Simulation summary

Compound  Case  Theory  Remark  Formation energy (charge -1) [eV]
interstitial F in amorphous Ga-Zn oxide (Ga:Zn = 5:1)  at a site where it rests at charge -1 as a fluoride ion, with F bonded to Ga at 1.96 Å, Zn at 2.04 Å, Fermi level at the conduction band minimum, against ½F2  DFT-HSE06  a learned potential made the glass; not checked against measurements; one site in one model  -3.68